## cubic cobalt disilicide (space group Fm$\bar{3}$m, No. 225), Zn on the Co site, chemical potentials bounded by the elemental phases or spontaneous vacancy formation, competing compounds not considered
optB86b-vdW on r2SCAN geometries results
remark: not checked against measurements
Zn impurity formation energy in the Co-rich limit, referenced to bulk Zn: 2.23 eV
Zn impurity formation energy in the Si-rich limit, referenced to bulk Zn: 0.89 eV

## vitreous LaAlO$_3$, one He atom, lowest-energy interstitial site of one cell, centre 2.49 Å from the nearest pristine host atom, shortest contact with the host He···O 2.57 Å
r2SCAN on r2SCAN+rVV10 geometries results
remark: not checked against measurements; a learned potential made the glass; a lower site may be missing
E$_{sol}$ (vs. free gas, < 0 if bound): 0.26 eV

## orthorhombic titanium monosilicide (space group Pnma, No. 62), Hf on the Ti site, chemical potentials bounded by the elemental phases or spontaneous vacancy formation, competing compounds not considered
PBEsol on r2SCAN geometries results
remark: not checked against measurements
Hf impurity formation energy in the Ti-rich limit, referenced to bulk Hf: 0.10 eV
Hf impurity formation energy in the Si-rich limit, referenced to bulk Hf: -1.61 eV

## tetragonal titanium aluminide (space group P4/mmm, No. 123), V_Al–Br complex, Br with 8 Ti and 4 Al neighbors, including Al vacancy formation, chemical potentials from gaseous Br$_2$ for Br and the pure element for Al
PBEsol on rescaled r2SCAN geometries results
remark: not checked against measurements; run without spin, though r2SCAN would give the crystal moments
solution energy without ZPE correction: 1.76 eV
energy of solution corrected for zero-point vibrations using r2SCAN frequencies: 1.77 eV

## interstitial Fe in organosilicate glass (SiCOH) with CH$_2$ making up a quarter of the inter-silicon bridges, defect charge +1, E$_F$ at mid-gap, mean over cells (lowest-energy site in each)
r2SCAN+rVV10 on r2SCAN geometries results
remark: not checked against measurements; the glass is a bond-switching model
E$_{sol}$ (ref. bulk Fe): 3.24 eV
solution energy referenced to the isolated Fe atom: -1.65 eV

## amorphous Zn$_2$SiO$_4$ with one added Ir atom, defect charge +3, E$_F$ at mid-gap, mean over cells (lowest-energy site in each)
PBEsol on r2SCAN geometries results
remark: not checked against measurements; a learned potential made the glass
E$_{sol}$ (ref. bulk Ir): 2.60 eV
solution energy referenced to the isolated Ir atom: -5.78 eV

## orthorhombic titanium disilicide (space group Cmcm, No. 63), Li on the Si site, lowest-energy inequivalent site, rich limits bounded by the elemental phases or spontaneous vacancy formation, competing compounds not considered
RPBE on r2SCAN geometries results
remark: not checked against measurements
Li impurity formation energy in the Ti-rich limit, referenced to bulk Li: -0.61 eV
Li impurity formation energy in the Si-rich limit, referenced to bulk Li: 0.08 eV

## hexagonal pentatitanium trisilicide (space group P6$_3$/mcm, No. 193), La on the Si site, chemical potentials bounded by the elemental phases or spontaneous vacancy formation, competing compounds not considered
RPBE on r2SCAN geometries results
remark: not checked against measurements
La impurity formation energy in the Ti-rich limit, referenced to bulk La: 3.44 eV
La impurity formation energy in the Si-rich limit, referenced to bulk La: 5.44 eV

## hexagonal Ta$_2$AlC (space group P6$_3$/mmc, No. 194), In on the Ta site
PBEsol on r2SCAN geometries results
remark: not checked against measurements
In impurity formation energy, referenced to bulk In and bulk Ta: 3.58 eV

## amorphous Y$_2$O$_3$ with one added Ni atom, defect charge +2, E$_F$ at mid-gap, mean over cells (lowest-energy site in each)
HSE06 on r2SCAN geometries results
remark: not checked against measurements; a learned potential made the glass; the glass settled further in some cells
solution energy referenced to the isolated Ni atom: -3.14 eV

## AuAl2 (space group Fm-3m), Co on Al's site
RPBE on r2SCAN geometries results
remark: not checked against measurements
Co impurity formation energy, referenced to bulk Co and bulk Al: 1.52 eV

## TiTaN2 (space group I41/amd), Zn on Ti's site, an ordered alloy
optB86b-vdW on r2SCAN geometries results
remark: not checked against measurements
Zn impurity formation energy, referenced to bulk Zn and bulk Ti: 3.67 eV

## tetragonal dimolybdenum nitride (space group I4$_1$/amd, No. 141), Pt interstitial
optB86b-vdW on r2SCAN geometries results
remark: not checked against measurements; the host's order may not be its lowest; the perfect host can distort, which makes this less sure; a lower, disordered structure isn't counted
dissolution energy of Pt, referenced to bulk Pt: 4.16 eV

## tetragonal iridium oxide (space group P4$_2$/mnm, No. 136), Sn on the Ir site, chemical potentials bounded by the elemental phases or spontaneous vacancy formation, competing compounds not considered
r2SCAN results
remark: not checked against measurements
Sn impurity formation energy in the Ir-rich limit, referenced to bulk Sn: -2.22 eV
Sn impurity formation energy in the O-rich limit, referenced to bulk Sn: -5.08 eV

## Ag atom inserted into amorphous SiBCN containing 8% H, defect charge +1, E$_F$ at mid-gap, mean over cells (lowest-energy site in each)
PBEsol on r2SCAN geometries results
remark: not checked against measurements; the glass is a bond-switching model; the guest binds to a flaw of the glass in some cells; the glass settled further in some cells
E$_{sol}$ (ref. bulk Ag): 1.00 eV
solution energy referenced to the isolated Ag atom: -2.09 eV

## orthorhombic dimolybdenum carbide (space group Pbcn, No. 60), V_C–Cl complex, relative to the defect-free crystal, Cl adjacent to 6 Mo, HCl as Cl source and H$_2$ as by-product, pure C as reservoir for the removed C
r2SCAN results
remark: not checked against measurements
solution energy without ZPE correction: 5.41 eV
heat of solution with zero-point correction: 5.42 eV

## TiAlN2 (space group I41/amd), interstitial S, most stable site, S takes a site of N and pushes that atom out, S next to 3 Al and 3 Ti and 2 N, host N displaced off the lattice sites, S taken from H2S with release of H2
r2SCAN results
remark: not checked against measurements; the small cell strains the interstitial, raising its energy
solution energy without ZPE correction: 6.43 eV
heat of solution with zero-point correction: 6.37 eV

## Mo3Al (space group Pm-3n), Cu on Mo's site
RPBE on r2SCAN geometries results
remark: not checked against measurements
Cu impurity formation energy, referenced to bulk Cu and bulk Mo: 1.66 eV

## Ni2Si (space group Pnma), W on Si's site, rich limits set by the pure elements or spontaneous vacancies, ignoring other compounds
RPBE on r2SCAN geometries results
remark: not checked against measurements
W impurity formation energy in the Ni-rich limit, referenced to bulk W: 1.20 eV
W impurity formation energy in the Si-rich limit, referenced to bulk W: 2.75 eV

## BSG (Si$_{30}$B$_8$O$_{72}$, B:Si = 4:15), one He atom, lowest-energy interstitial site of one cell, centre 3.28 Å from the nearest pristine host atom, shortest contact with the host He···O 3.28 Å
r2SCAN on r2SCAN+rVV10 geometries results
remark: not checked against measurements; the glass is a bond-switching model
E$_{sol}$ (vs. free gas, < 0 if bound): -0.01 eV

## amorphous Al$_2$O$_3$ with one added Ta atom, defect charge +4, E$_F$ at mid-gap, mean over cells (lowest-energy site in each)
r2SCAN results
remark: not checked against measurements; a learned potential made the glass
E$_{sol}$ (ref. bulk Ta): 1.75 eV
solution energy referenced to the isolated Ta atom: -6.16 eV

## Ru2Al3 (space group I4/mmm), Sc on Al's site, the lowest of the inequivalent sites, rich limits set by the pure elements or spontaneous vacancies, ignoring other compounds
RPBE on r2SCAN geometries results
remark: not checked against measurements
Sc impurity formation energy in the Ru-rich limit, referenced to bulk Sc: -1.04 eV
Sc impurity formation energy in the Al-rich limit, referenced to bulk Sc: 0.09 eV

## orthorhombic zirconium disilicide (space group Cmcm, No. 63), Mo on the Si site, lowest-energy inequivalent site, rich limits bounded by the elemental phases or spontaneous vacancy formation, competing compounds not considered
PBEsol on r2SCAN geometries results
remark: not checked against measurements
Mo impurity formation energy in the Zr-rich limit, referenced to bulk Mo: 0.93 eV
Mo impurity formation energy in the Si-rich limit, referenced to bulk Mo: 2.07 eV

## amorphous Ta$_{50}$Si$_{20}$N$_{30}$ with one added Mo atom, largest-void insertion with ionic relaxation, mean of the per-site values
r2SCAN results
remark: not checked against measurements; a learned potential made the glass; the glass settled further at some sites; an estimate, as the glass settled further at some sites
E$_{sol}$ (ref. bulk Mo): 0.27 eV

## Mo3Si (space group Pm-3n), interstitial Fe
PBEsol on r2SCAN geometries results
remark: not checked against measurements
dissolution energy of Fe, referenced to bulk Fe: 4.63 eV

## an extra Fe atom in hydrogenated amorphous silicon nitride (SiN:H) with 20% H, charge +3, Fermi level at mid-gap, mean over cells' lowest sites
DD-PBE0 on r2SCAN geometries results
remark: not checked against measurements; the glass is a bond-switching model; the guest binds to a flaw of the glass in some cells
solution energy referenced to the isolated Fe atom: 1.40 eV

## amorphous Ta$_2$O$_5$ with one added Co atom, defect charge 0, energetically preferred site of each cell, arithmetic mean over cells
PBEsol on r2SCAN geometries results
remark: not checked against measurements; a learned potential made the glass; charge or spin leaves the guest in some cells; an electronic state is unsure; this method may prefer other sites
E$_{sol}$ (ref. bulk Co): 2.15 eV
solution energy referenced to the isolated Co atom: -3.67 eV

## tetragonal niobium trialuminide (space group I4/mmm, No. 139), Ir on the Al site, lowest-energy inequivalent site
PBEsol on r2SCAN geometries results
remark: not checked against measurements
Ir impurity formation energy, referenced to bulk Ir and bulk Al: 0.16 eV

## hexagonal titanium diboride (space group P6/mmm, No. 191), Os on the B site, chemical potentials bounded by the elemental phases or spontaneous vacancy formation, competing compounds not considered
optB86b-vdW on r2SCAN geometries results
remark: not checked against measurements; may not be converged with the cell's size
Os impurity formation energy in the Ti-rich limit, referenced to bulk Os: 6.52 eV
Os impurity formation energy in the B-rich limit, referenced to bulk Os: 8.17 eV

## V2AlC (space group P63/mmc), Fe on V's site
PBEsol on r2SCAN geometries results
remark: not checked against measurements
Fe impurity formation energy, referenced to bulk Fe and bulk V: 1.32 eV

## vitreous Al$_2$SiO$_5$, one Ne atom, lowest-energy interstitial site of one cell, centre 2.62 Å from the nearest pristine host atom, shortest contact with the host Ne···O 2.66 Å
PBE0-D3(BJ) on r2SCAN+rVV10 geometries results
remark: not checked against measurements; a learned potential made the glass
E$_{sol}$ (vs. free gas, < 0 if bound): 0.01 eV

## MoP (space group P-6m2), Si on Mo's site, rich limits set by the pure elements or spontaneous vacancies, ignoring other compounds
PBEsol on r2SCAN geometries results
remark: not checked against measurements
Si impurity formation energy in the Mo-rich limit, referenced to bulk Si: 3.76 eV
Si impurity formation energy in the P-rich limit, referenced to bulk Si: 2.23 eV